IrNiW$_6$ in Pm$\bar{3}$ / r²SCAN / mass per unit volume 18.58 g/cm3 / average distance from each atom to its closest neighbor 2.539 Å / a-axis length 4.946 Å / average W-site bond length (14 nearest neighbors) 2.874 Å
CSi$_2$Sn in Fmm2, +3% biaxial strain parallel to (010), zero out-of-plane strain / r²SCAN / lowest q = 0 optical phonon frequency ν$_{opt}$ (minus sign if imaginary) 145.6 cm-1